Computed values

With HSE, we obtain for AlPaBr6Cl2 (Pm) a calculated band gap of 3.08 eV. Calculations on CsSiC3 (P-3m1) with r²SCAN yield a bulk modulus of 72 GPa. With HSE, we obtain for CaMgNiH4 (P213) a calculated least direct gap of 2.98 eV. With r²SCAN, we obtain for GeVO4 (Cmmm) a volume of 9.5 Å³ per atom. With r2SCAN+U ΔSCF, scaled to measurement, we obtain for CaGd2MgAlSi3O11N (F222) (site: Gd3) an estimated energy of Ce³⁺'s lowest 4f-5d absorption of 2.14 eV. Calculations on KLa5Th2O2 (C2/m) with r2SCAN+rVV10 yield a net magnetic moment of 0.00 μB per atom. Calculations on chalcopyrite lithium gallium ditelluride (I-42d) with derived from HSE06, and from the study of doping limits (r2SCAN, against HSE06's band edges) yield a span between the two doping limits of 1.49 eV. With MS2, we obtain for Ba4Nb2O9 (P2/c) a density of 5.69 g/cm³. Calculations on Pb2ZnSi2O7 (P4_2/mnm) with r2SCAN, of the electrons alone, at long wavelengths yield a birefringence of 0.040 and a refractive index of 1.944. Calculations on the (10-11) face of NiAs-type vanadium monophosphide (P6_3/mmc) with r²SCAN yield a surface energy of 2.02 J/m². Calculations on Zn2Ti3O8 (P63mc) with HSE yield a calculated least direct gap of 4.20 eV, a density of 4.71 g/cm³ and an energy above competing phases of 48 meV/atom. In the lab, ZnTi1.5O4 (alloy, spinel, Fd-3m) shows a density of 4.52 g/cm³ (X-ray density). Calculations on Ni26RuPt50Zn (P3) with r²SCAN yield a calculated band gap of 0.00 eV.